First-principles data

At the DFT-r2SCAN level, an O atom (bonded to 2 In and 1 Ga; 3.82 Å from the defect) at an O vacancy holding two H (charge +2; as one H on metal and a hydroxyl; the missing O was bonded to 2 In and 2 Ga; nearest metals Ga at 2.0 Å, In at 2.3 Å, Ga at 2.3 Å, In at 3.0 Å and In at 3.3 Å) in a-InGaO (In:Ga = 1:1) (remark: not checked against measurements; a learned potential made the glass; without the cell's charged background, about 0.2 eV higher per unit of positive charge; with the core hole its sign may differ) shows an initial-state O 1s core-level shift (CLS) from the mean O binding energy in the defect-free film of 0.30 eV and an O 1s binding energy shift without final-state effects, relative to the same atom in the absence of the defect of 0.05 eV.
At the DFT-r2SCAN level, an O atom (bonded to 2 In and 2 Zn; 3.63 Å from the defect) at an O vacancy with one H 3.3 Å away (charge -1; as H on metal; the missing O was bonded to 2 In and 2 Zn; the metals nearest to the vacant site are In at 1.6 Å, Zn at 1.8 Å, Zn at 2.0 Å, Zn at 2.3 Å and Zn at 3.6 Å) in amorphous phase of In-Ga-Zn-O with 5:1:6 cation stoichiometry (remark: not checked against measurements; a learned potential made the glass; it may ionize in a larger cell; metals trap two of the electrons, and in HSE06 such forms are almost never as stable as charge +1; without the cell's charged background, about 0.2 eV higher per unit of positive charge; with the core hole its sign may differ) shows an initial-state O 1s core-level shift (CLS) from the mean O binding energy in the defect-free film of -0.17 eV and an O 1s binding energy shift without final-state effects, relative to the same atom in the absence of the defect of -0.13 eV.
At the DFT-r2SCAN level, an O atom (bonded to 1 In and 2 Ga; 3.16 Å from the defect) at an O vacancy holding one H (charge +1; as H on metal; the missing O was bonded to 1 In, 1 Ga and 1 Zn; nearest metals Ga at 1.9 Å, In at 2.1 Å, Zn at 2.2 Å, Ga at 3.5 Å and Zn at 3.6 Å) in amorphous phase of In-Ga-Zn-O with 1:4:1 cation stoichiometry (remark: not checked against measurements; a learned potential made the glass; without the cell's charged background, about 0.2 eV higher per unit of positive charge; with the core hole its sign may differ) shows an initial-state O 1s core-level shift (CLS) from the mean O binding energy in the defect-free film of -0.09 eV and an O 1s binding energy shift without final-state effects, relative to the same atom in the absence of the defect of 0.14 eV.
According to DFT-r2SCAN, an O atom (bonded to 4 Zn; 1.92 Å from the defect) at interstitial H (charge +1; as a hydroxyl; nearest metals Zn at 2.3 Å, Zn at 2.3 Å, Zn at 2.5 Å, Zn at 2.6 Å and Zn at 2.6 Å) in a-GaZnO (Ga:Zn = 1:5) (remark: not checked against measurements; a learned potential made the glass; without the cell's charged background, about 0.2 eV higher per unit of positive charge; with the core hole its sign may differ) has an initial-state O 1s core-level shift (CLS) from the mean O binding energy in the defect-free film of 0.37 eV and an O 1s binding energy shift without final-state effects, relative to the same atom in the absence of the defect of 0.29 eV.
According to DFT-r2SCAN, an O atom (bonded to 1 In, 1 Ga and 2 Zn; 3.87 Å from the defect) at an O vacancy holding one H (charge -1; as H on metal; the missing O was bonded to 1 In, 1 Ga and 1 Zn; nearest metals Ga at 1.8 Å, Zn at 1.9 Å, Zn at 2.5 Å, In at 2.7 Å and Ga at 3.6 Å) in amorphous phase of In-Ga-Zn-O with 2:1:2 cation stoichiometry (remark: not checked against measurements; a learned potential made the glass; it may ionize in a larger cell; metals trap two of the electrons, and in HSE06 such forms are almost never as stable as charge +1; without the cell's charged background, about 0.2 eV higher per unit of positive charge; with the core hole its sign may differ) has an initial-state O 1s core-level shift (CLS) from the mean O binding energy in the defect-free film of 0.70 eV and an O 1s binding energy shift without final-state effects, relative to the same atom in the absence of the defect of -0.20 eV.
At the DFT-r2SCAN level, an O atom (bonded to 1 In and 2 Ga; 3.56 Å from the defect) (the higher in shift of 2 such) at an O vacancy holding two H (charge +2; as one H on metal and a hydroxyl; the missing O was bonded to 1 In, 1 Ga and 1 Zn; nearest metals Zn at 1.9 Å, Ga at 2.1 Å, In at 2.9 Å, Ga at 3.3 Å and Ga at 3.3 Å) in amorphous phase of In-Ga-Zn-O with 1:2:1 cation stoichiometry (remark: not checked against measurements; a learned potential made the glass; without the cell's charged background, about 0.2 eV higher per unit of positive charge; with the core hole its sign may differ) shows an initial-state O 1s core-level shift (CLS) from the mean O binding energy in the defect-free film of -0.03 eV and an O 1s binding energy shift without final-state effects, relative to the same atom in the absence of the defect of 0.23 eV.
According to DFT-r2SCAN, an O atom (bonded to 2 In and 1 Ga; 2.80 Å from the defect) at an O vacancy holding two H (charge +2; as one H on metal and a hydroxyl; the missing O was bonded to 2 In and 2 Zn; nearest metals In at 2.1 Å, In at 2.2 Å, Zn at 2.6 Å, Zn at 3.1 Å and Zn at 3.2 Å) in amorphous In-Ga-Zn oxide (In:Ga:Zn = 2:1:3) (remark: not checked against measurements; a learned potential made the glass; without the cell's charged background, about 0.2 eV higher per unit of positive charge; with the core hole its sign may differ) has an initial-state O 1s core-level shift (CLS) from the mean O binding energy in the defect-free film of -0.03 eV and an O 1s binding energy shift without final-state effects, relative to the same atom in the absence of the defect of 0.17 eV.
At the DFT-r2SCAN level, an O atom (bonded to 4 In; 3.44 Å from the defect) at an O vacancy (charge 0; the missing O was bonded to 3 In and 2 Zn; nearest metals In at 1.5 Å, In at 2.3 Å, In at 2.4 Å, Zn at 2.4 Å and Zn at 2.5 Å) in amorphous phase of In-Ga-Zn-O with 4:1:1 cation stoichiometry (remark: not checked against measurements; a learned potential made the glass; with the core hole its sign may differ) shows an initial-state O 1s core-level shift (CLS) from the mean O binding energy in the defect-free film of -0.04 eV and an O 1s binding energy shift without final-state effects, relative to the same atom in the absence of the defect of 0.12 eV.
According to DFT-r2SCAN, an O atom (bonded to 1 Ga and 3 Zn; 2.60 Å from the defect) at interstitial H (charge -1; as H on metal; nearest metals Zn at 1.6 Å, Zn at 1.7 Å, Zn at 2.0 Å, Zn at 2.7 Å and Zn at 3.4 Å) in a-GaZnO (Ga:Zn = 1:2) (remark: not checked against measurements; a learned potential made the glass; usually not the lowest form at this charge; without the cell's charged background, about 0.2 eV higher per unit of positive charge; with the core hole its sign may differ) has an initial-state O 1s core-level shift (CLS) from the mean O binding energy in the defect-free film of 0.14 eV and an O 1s binding energy shift without final-state effects, relative to the same atom in the absence of the defect of -0.55 eV.
According to DFT-r2SCAN, an O atom (bonded to 2 In and 2 Zn; 2.95 Å from the defect) at interstitial H (charge +1; as a hydroxyl; nearest metals Zn at 2.4 Å, Zn at 2.5 Å, Zn at 2.5 Å, Zn at 2.7 Å and In at 3.2 Å) in amorphous phase of In-Ga-Zn-O with 1:1:4 cation stoichiometry (remark: not checked against measurements; a learned potential made the glass; without the cell's charged background, about 0.2 eV higher per unit of positive charge; with the core hole its sign may differ) has an initial-state O 1s core-level shift (CLS) from the mean O binding energy in the defect-free film of 0.07 eV and an O 1s binding energy shift without final-state effects, relative to the same atom in the absence of the defect of 0.08 eV.
At the DFT-r2SCAN level, an O atom (bonded to 1 In and 3 Zn; 3.58 Å from the defect) at an O vacancy holding one H (charge +1; as H on metal; the missing O was bonded to 1 In and 3 Zn; nearest metals Zn at 1.9 Å, Zn at 2.0 Å, In at 2.3 Å, Zn at 2.6 Å and Zn at 3.4 Å) in amorphous In-Zn oxide (In:Zn = 1:2) (remark: not checked against measurements; a learned potential made the glass; without the cell's charged background, about 0.2 eV higher per unit of positive charge; with the core hole its sign may differ) shows an initial-state O 1s core-level shift (CLS) from the mean O binding energy in the defect-free film of 0.00 eV and an O 1s binding energy shift without final-state effects, relative to the same atom in the absence of the defect of -0.07 eV.
At the DFT-r2SCAN level, an O atom (neighbours In at 2.13 Å (which has 4 O), In at 2.21 Å (5 O), In at 2.38 Å (6 O), In at 2.40 Å (5 O); 2.5 Å from the defect) at an O vacancy (charge +2; the missing O was bonded to 4 In; nearest metals In at 2.3 Å, In at 2.5 Å, In at 2.5 Å, In at 3.1 Å and In at 3.6 Å) in amorphous In-Ga-Zn oxide (In:Ga:Zn = 10:1:1) (remark: not checked against measurements; a learned potential made the glass; without the cell's charged background, about 0.2 eV higher per unit of positive charge; with the core hole its sign may differ) shows an initial-state O 1s core-level shift (CLS) from the mean O binding energy in the defect-free film of 0.71 eV and an O 1s binding energy shift without final-state effects, relative to the same atom in the absence of the defect of 0.68 eV.
According to DFT-r2SCAN, an O atom (bonded to 1 In and 3 Zn; 3.39 Å from the defect) at an O vacancy holding one H (charge +1; as H on metal; the missing O was bonded to 1 Ga and 3 Zn; nearest metals Ga at 1.7 Å, Zn at 2.0 Å, Zn at 2.1 Å, Zn at 2.6 Å and Zn at 3.4 Å) in amorphous In-Ga-Zn oxide (In:Ga:Zn = 1:3:6) (remark: not checked against measurements; a learned potential made the glass; without the cell's charged background, about 0.2 eV higher per unit of positive charge; with the core hole its sign may differ) has an initial-state O 1s core-level shift (CLS) from the mean O binding energy in the defect-free film of -0.16 eV and an O 1s binding energy shift without final-state effects, relative to the same atom in the absence of the defect of 0.13 eV.
At the DFT-r2SCAN level, an O atom (bonded to 3 Ga and 1 Zn; to 2 Ga and 1 Zn without the defect; 2.42 Å from the defect) at an O vacancy holding one H (charge -1; as H on metal; the missing O was bonded to 2 Ga and 1 Zn; nearest metals Ga at 1.6 Å, Ga at 1.6 Å, Zn at 2.3 Å, Ga at 2.9 Å and Ga at 3.1 Å) in amorphous Ga-Zn oxide (Ga:Zn = 5:1) (remark: not checked against measurements; a learned potential made the glass; metals trap two of the electrons; without the cell's charged background, about 0.2 eV higher per unit of positive charge; with the core hole its sign may differ) shows an initial-state O 1s core-level shift (CLS) from the mean O binding energy in the defect-free film of -0.56 eV and an O 1s binding energy shift without final-state effects, relative to the same atom in the absence of the defect of -0.34 eV.
At the DFT-r2SCAN level, an O atom (bonded to 3 Ga; 2.89 Å from the defect) at an O vacancy (charge +2; the missing O was bonded to 2 Ga and 1 Zn; nearest metals Zn at 2.4 Å, Ga at 2.5 Å, Ga at 2.8 Å, Ga at 2.9 Å and Zn at 3.3 Å) in a-GaZnO (Ga:Zn = 2:1) (remark: not checked against measurements; a learned potential made the glass; without the cell's charged background, about 0.2 eV higher per unit of positive charge; with the core hole its sign may differ) shows an initial-state O 1s core-level shift (CLS) from the mean O binding energy in the defect-free film of 0.56 eV and an O 1s binding energy shift without final-state effects, relative to the same atom in the absence of the defect of 0.02 eV.
At the DFT-r2SCAN level, an O atom (bonded to 2 In and 1 Ga; 2.78 Å from the defect) at an O vacancy holding two H (charge +2; as one H on metal and a hydroxyl; the missing O was bonded to 2 In and 2 Ga; nearest metals Ga at 1.7 Å, In at 2.3 Å, In at 2.4 Å, Ga at 2.6 Å and In at 3.5 Å) in amorphous In-Ga-Zn oxide (In:Ga:Zn = 3:2:1) (remark: not checked against measurements; a learned potential made the glass; without the cell's charged background, about 0.2 eV higher per unit of positive charge; with the core hole its sign may differ) shows an initial-state O 1s core-level shift (CLS) from the mean O binding energy in the defect-free film of -0.31 eV and an O 1s binding energy shift without final-state effects, relative to the same atom in the absence of the defect of 0.23 eV.